Simulation summary

crystal, space group, system, theory, remark, result
stannite copper cadmium germanium selenide, -, (001) in-plane biaxial strain of -1.2%, PET-OMAD-S (machine-learned potential), -, E_strain 1.311 meV per atom; average in-plane stress (tensile positive) -0.796 GPa
hexagonal rubidium arsenide, -, (0001) in-plane biaxial strain of +2%, DFT (PBE), -, E_strain 2.721 meV per atom; average in-plane stress (tensile positive) 0.464 GPa
MoTe2, -, "sheet, +4.5% uniaxial strain in its plane, at right angles to a shortest lattice vector, other dimensions held", Stillinger-Weber (force field), -, "E_strain 18.91 meV per atom; in-plane uniaxial stress (+ tensile, − compressive) 3.549 N/m"
HfZrNbN3, Imm2, -2% uniaxial strain along [100], PET-MAD-S 1.6 (machine-learned potential), -, "E_strain 3.670 meV per atom; uniaxial stress (+ tensile, − compressive) -5.060 GPa"
InGa3P4, Cm, +2.4% biaxial strain in the (100) plane, GFN1-xTB (tight binding), -, E_strain 11.62 meV per atom; average in-plane stress (tensile positive) 3.244 GPa
KF, Fm-3m, +1% uniaxial strain along [001], DFT (PBEsol), -, "E_strain 0.216 meV per atom; uniaxial stress (+ tensile, − compressive) 0.622 GPa"
InCu3O2, P2, "+3.6% biaxial strain in the (001) plane, other dimensions held", DFT-LDA, -, E_strain 16.08 meV per atom; average in-plane stress (tensile positive) 4.516 GPa
MoPt2, Immm, +2.4% biaxial strain in the (001) plane, MEAM (force field), -, E_strain 21.34 meV per atom; average in-plane stress (tensile positive) 9.310 GPa
Ge2Sb2SeTe4, Cm, +0.8% biaxial strain in the (001) plane, MACE-MPA-0 (machine-learned potential), -, E_strain 0.784 meV per atom; average in-plane stress (tensile positive) 0.498 GPa
hexagonal lanthanum oxide, -, (0001) in-plane biaxial strain of -3%, PET-MAD-S 1.6 (machine-learned potential), -, E_strain 23.84 meV per atom; average in-plane stress (tensile positive) -8.088 GPa
cubic perovskite potassium zinc fluoride, -, under uniaxial strain of -1% in the [001] direction, PET-OMat-S (machine-learned potential), -, "E_strain 0.438 meV per atom; uniaxial stress (+ tensile, − compressive) -0.986 GPa"
InGaPAs, Pmm2, "(100) in-plane biaxial strain of +1%, no out-of-plane cell relaxation", PBE+D3(BJ), -, E_strain 2.477 meV per atom; average in-plane stress (tensile positive) 1.582 GPa
B20 CoSi, P213, +3.6% biaxial strain in the (001) plane, GFN1-xTB (tight binding), -, E_strain 27.66 meV per atom; average in-plane stress (tensile positive) 9.845 GPa
Al2In2BiAs2Sb, Pmm2, -1% uniaxial strain along [010], r2SCAN meta-GGA, -, "E_strain 0.751 meV per atom; uniaxial stress (+ tensile, − compressive) -0.803 GPa"
HfZr3O8, I-42m, -0.75% biaxial strain in the (110) plane, DFT (PBEsol), -, E_strain 1.191 meV per atom; average in-plane stress (tensile positive) -2.293 GPa
Si6GeC5, P31m, under uniaxial strain of -3% in the [11-20] direction, r2SCAN meta-GGA, doubtful, E_strain 13.80 meV per atom
tetragonal chalcocite (copper(I) sulfide), -, under uniaxial strain of +0.5% in the [110] direction, r2SCAN meta-GGA, -, "E_strain 0.085 meV per atom; uniaxial stress (+ tensile, − compressive) 0.377 GPa"
LaCoAl4, Pmma, under uniaxial strain of -1.6% in the [001] direction, CHGNet 0.3.0 (machine-learned potential), -, "E_strain 0.545 meV per atom; uniaxial stress (+ tensile, − compressive) -0.526 GPa"
titanium disulfide (TiS2), P63/mmc, under uniaxial strain of -1.5% in the [0001] direction, GFN1-xTB (tight binding), doubtful: it relaxed to a cell whose proportions differ from the given one's by over 8%, "E_strain 1.122 meV per atom; uniaxial stress (+ tensile, − compressive) -1.452 GPa"
Ge5Si, Imm2, (001) in-plane biaxial strain of +1.5%, GFN1-xTB (tight binding), -, E_strain 3.537 meV per atom; average in-plane stress (tensile positive) 1.552 GPa
PbZnSnSe4, I-4, under uniaxial strain of -1% in the [001] direction, r2SCAN meta-GGA, -, "E_strain 0.239 meV per atom; uniaxial stress (+ tensile, − compressive) -0.245 GPa"
LaBr2, -, "sheet, +4% biaxial strain in its plane", MACE-MPA-0 (machine-learned potential), -, E_strain 15.55 meV per atom; avg. in-plane σ_2D (tension > 0) 1.209 N/m
inverse perovskite Ba3PbO, Pm-3m, (001) in-plane biaxial strain of -0.8%, DFT (PBEsol), -, E_strain 1.186 meV per atom; average in-plane stress (tensile positive) -0.714 GPa
In5GaPAs5, P3m1, (0001) in-plane biaxial strain of -0.75%, PET-OMat-S+D3(BJ) (machine-learned potential), -, E_strain 1.136 meV per atom; average in-plane stress (tensile positive) -0.899 GPa
CuGaCr4S8, F-43m, under uniaxial strain of +2% in the [111] direction, MACE-MPA-0 (machine-learned potential), -, "E_strain 2.501 meV per atom; uniaxial stress (+ tensile, − compressive) 2.274 GPa"
FeB-type TiSi, Pnma, -2% uniaxial strain along [100], MACE-MPA-0 (machine-learned potential), -, "E_strain 2.537 meV per atom; uniaxial stress (+ tensile, − compressive) -2.796 GPa"
WMoS2Te2, P-6m2, sheared by +2.25% between the [11-20] and [0001] axes, MACE-MPA-0+D3(BJ) (machine-learned potential), -, E_strain 0.426 meV per atom; shearing stress 0.277 GPa
H2ZnSO5, P-1, -1.2% biaxial strain in the (100) plane, PBEsol+D3(BJ), -, E_strain 1.358 meV per atom; average in-plane stress (tensile positive) -2.013 GPa
SnSiGe2, P3m1, (0001) in-plane biaxial strain of +3%, PET-OMAD-S (machine-learned potential), -, E_strain 16.77 meV per atom; average in-plane stress (tensile positive) 3.439 GPa
YLuAl2O6, P-3m1, (10-10) in-plane biaxial strain of -0.8%, MACE-MPA-0+D3(BJ) (machine-learned potential), -, E_strain 1.230 meV per atom; average in-plane stress (tensile positive) -2.165 GPa
TiWO5, Pmn21, (001) in-plane biaxial strain of +1%, DFT (PBE), -, E_strain 1.743 meV per atom; average in-plane stress (tensile positive) 2.001 GPa
NaCaAsO4, Pnma, (001) in-plane biaxial strain of +4.5%, PET-OMat-S (machine-learned potential), -, E_strain 19.53 meV per atom; average in-plane stress (tensile positive) 4.455 GPa